RPBE gives diffusion of the pair of substitutional Ag and a vacancy on Ru sites along the Σ5 (310)[001] symmetric tilt grain boundary in CsCl-type RuAl (remark: not checked against measurements) a defect segregation energy with respect to bulk RuAl (negative = bound) of -1.34 eV.
PBE0-D4//rev-vdW-DF2 gives solid In(acac)3 (molecular crystal, space group P21/c, 4 formula units per primitive cell, hypothetical packing copied from the Cr analogue) (remark: the same calculation in rev-vdW-DF2 missed its lab check on differences between like compounds; melting and decomposition are ignored; this method overstates metal-organics' vapor pressures, on average over tenfold; a very soft mode may overstate the entropy and pressure) a log10 vapour pressure (Pa) at 25 °C of -1.1, a log10 vapour pressure (Pa) at 75 °C of 2.0, a log10 vapour pressure (Pa) at 125 °C of 4.4 and a log10 vapour pressure (Pa) at 175 °C of 6.1.
LAK on r²SCAN geometries gives an O atom (bonded to 1 In and 2 Ga at 1.82 to 2.05 Å) in amorphous In-Ga oxide (In:Ga = 1:5) (defect-free, quenched sample 8) (remark: such values missed their lab check; a learned potential made the glass) a ¹⁷O quadrupolar coupling constant C_Q of 4.15 MHz.
CCSD(T)//ωB97X-D3(BJ) gives the gas-phase insertion pathway from CoCl2 + SiCl2 to Co(SiCl3)Cl (remark: the same calculation in ωB97M-V missed its lab check on transition metals' reaction enthalpies; a ground state's spin is unsure) a ΔHr(T = 298 K) of -94.8 kJ/mol.
ωB97M-V/C-PCM//B3LYP-D4 predicts that Ge(GeH3)3-H + H2O2 + NH3 in water, oxidation at the Ge-H bond (cluster model of germanium) (3 further explicit waters, etchant at 1 mol/L, its parts already together, one-step oxidation) (remark: this method missed its lab check; the change with temperature is unreliable; probably too high, as this functional overestimates saddles with a long O-O bond; ωB97M-V's barriers for Ge and SiGe are far above those from measured etch rates) has a log10 of the Eyring rate constant per bond (s⁻¹) at 80 °C and 1 M preassociated etchant of -13.9.
DFT-HSE06 predicts that interstitial H near the HfSiO4/Si(001) interface (0.2 Å into the amorphous HfSiO4 from interface 1, the upper (001) face of Si against HfSiO4, bonded to 1 Hf + 1 Si at charge +1, bonded to 1 Si at charge -1) (remark: one site in one model) has a net spin magnetic moment in charge state +1 of 0.00 Bohr magnetons, a length of the shortest bond formed by the H atom, with Si, charge state +1 of 1.510 Å and an IAO atomic charge of H for the defect in charge state +1 of -0.16 e.
r²SCAN with HSE06 band edges predicts that As(Sn) in ordered inverse spinel Zn2SnO4 in P4_122 (in the growth that favours it most, with chemical potentials relative to the elements of -1.03 eV for As and -2.42 eV for Sn) (remark: not checked against measurements) has a charge-state +1 formation energy (EF at the VB maximum) of -2.12 eV, a charge-state -1 formation energy (EF at the VB maximum) of 4.42 eV and a formation energy (EF = Eg/2) of -0.48 eV.
DFT-PBEsol predicts that the band of the symmetric In-C stretch of CH3 bonded to In (one mode per cell) at the reacting site after the step O-SiMe3* + InMe3 → O-InMe2* + SiMe4 (earlier: SiMe3(NMe2) binds at O-H and loses NMe2 as HNMe2) on hydroxylated α-cristobalite SiO2(101) (single silanols, 4.9 OH/nm²) (1.6 nm² cell) (remark: not checked against measurements; another conformer than in r2SCAN+rVV10; the product may have lower forms; less sure, as it couples to atoms that were held) has an IIR per cell (E ⊥ surface) of 4.7 km/mol.
RPBE//r²SCAN+rVV10 gives a neutral Pb atom on Ge's site in clean Ge(001)-(2×1) surface (1.28 nm² cell) (remark: r2SCAN+rVV10 missed its lab check) a ΔE_seg (L9 → L1, surface layer), <0 favourable of -1.24 eV, an E_seg(9→2), negative = favourable of -0.51 eV, an E(layer 3, between dimer rows) − E(layer 9) of -0.31 eV, an E_seg(9→4), inter-row site, negative = favourable of -0.18 eV and a segregation energy from the ninth to the sixth atomic layer, negative if favourable of -0.05 eV.
optB88-vdW//rev-vdW-DF2 predicts that decomposition of H2O* to OH* + H* on Ru/Si-terminated RuSi(110) in the CsCl structure type, preloaded with 13.4 O/nm² (0.97 nm² cell) (remark: the same calculation in rev-vdW-DF2 missed its lab check on clean surfaces' barriers; the surface itself rearranges; the layer has a lower arrangement that the search missed; the layer rearranges into a higher form than its reference, and a lower one may exist; may include a further rebuilding of the surface) has an energy barrier for the surface reaction from the adsorbed initial state of 1.11 eV.
DFT-r2SCAN predicts that a freestanding 2.29-nm-thick (100)-oriented thin film of ZrN in Fm-3m (10 atomic layers, 300 K, current along [011], by projection on atomic spheres) has a G_layer/G_total (ballistic, layer 1 from the top, Zr/N) of 9.3 %, a G_layer/G_total (ballistic, layer 2 from the top, Zr/N) of 11.0 %, a G_layer/G_total (ballistic, layer 3 from the top, Zr/N) of 9.7 %, a G_layer/G_total (ballistic, layer 4 from the top, Zr/N) of 10.2 % and a G_layer/G_total (ballistic, layer 5 from the top, Zr/N) of 9.8 %.
DFT-r2SCAN gives In_i in amorphous Ru70Ta30 (relaxed from the largest voids, mean over sites) (remark: this method missed its lab check; a learned potential made the glass; other atoms move most in some hops; single hops understate the barrier to diffusion) a lowest single-hop migration barrier of 1.83 eV.
rev-vdW-DF2//r²SCAN+rVV10 gives the reaction NH3(g) → NH2* + H* (dissociative adsorption) at two bonded surface atoms (bare C and bare C) on otherwise H-passivated C(110) diamond surface (1.07 nm² cell) (remark: r2SCAN+rVV10 missed its lab check on barriers) an energy barrier measured from the adsorbed state of 1.10 eV, an ETS relative to separated reactants of 0.86 eV and an energy barrier of the reverse step of 2.73 eV.
DFT-PBEsol gives polar orthorhombic HfO2 (space group Pca2_1) with 6.25% of the cations replaced by Y and 3.12% by W (stress-free, one quasi-random Hf29Y2WO64 cell) (remark: not checked against measurements) a lattice parameter a of 5.240 Å, a b of 5.033 Å and a cell parameter c of 5.057 Å.
LAK on r²SCAN geometries gives an O atom (bonded to 1 In and 3 Zn at 1.95 to 2.16 Å) in non-crystalline In-Zn oxide of metal composition In:Zn = 1:2 (defect-free, quenched sample 6) (remark: such values missed their lab check; a learned potential made the glass) a ¹⁷O quadrupolar coupling constant C_Q of 1.93 MHz.
optB88-vdW//rev-vdW-DF2 predicts that the reaction Co(iPr-amd)2(g) + 2 SiH4(g) → CoSi2(s) + 2 CH3CH(CH3)NCCH2(g) + 2 CH3CN(g) + C2H4(g) + 7 H2(g) (iPr-amd: N,N'-diisopropylacetamidinate) (remark: this method missed its lab check, putting depositions too far uphill) has an electronic reaction energy ΔEr of 4.72 eV, a Gibbs reaction energy at 200 °C, all gases at 1 bar each of -2.67 eV, a Gibbs reaction energy at 300 °C, all gases at 1 bar each of -3.97 eV and a Gibbs reaction energy at 400 °C, all gases at 1 bar each of -5.27 eV.